Calculations on Mo2 Nb2 O11 in R-3m with MACE-MPA-0+D3(BJ) (machine-learned potential) (remark: without LO-TO splitting) yield an ω_max(Γ) of 983 cm⁻¹. With PBEsol+DMFT, we obtain for a neutral Pt vacancy in Fe3PtNi4 in Pmmm (32-atom cell) a long-time d-shell moment in the paramagnet (maximum over sites) of 2.684 μ_B and a largest instantaneous d-shell moment m_inst of 2.852 μ_B. With DFT (LDA), we obtain for K4LiAg3Se4 in I-42m a formation energy of -0.83 eV atom⁻¹. With DFT-HSE06, we obtain for a neutral silicon self-interstitial in Ge2 Si3 in I-4m2 (30-atom cell) a calculated HOMO-LUMO energy gap ΔEHL of 0.138 eV.